Simulation summary

Crystal & Symmetry & Method & Remark & Result \\
\hline
Cr$_{4}$GaB$_{4}$ & Immm & r²SCAN & - & bulk elastic modulus 230 GPa \\
MnV$_{2}$O$_{3}$ & Cmcm & r²SCAN & - & ρ 5.66 g/cc; energy relative to competing phases 137 meV/atom; cohesive energy (E$_{coh}$) 5.58 eV per atom \\
BiNi$_{2}$TaRe$_{2}$O$_{14}$ & P3 & r2SCAN+U+rVV10 & - & ρ 6.73 g/cc; energy relative to competing phases 103 meV/atom \\
NaCo3O6 & C2/m & PBEsol & the magnetic order is undecided & magnetic moment 0.00 μB per atom \\
Co$_{6}$NbTe$_{3}$ & P2$_{1}$/m & r²SCAN & - & average volume per atom 18.3 Å3/atom \\
Dy$_{10}$TiSi$_{9}$O$_{34}$ & Cm & r²SCAN & - & average volume per atom 13.3 Å3/atom \\
Cd$_{3}$SiO$_{5}$ & P4/nmm & r²SCAN & - & E$_{ST}$ (hole) 0.40 eV; single-particle level of the hole polaron measured from the VBM 1.26 eV \\
GdHO & Pnma & r²SCAN & - & average volume per atom 13.2 Å3/atom \\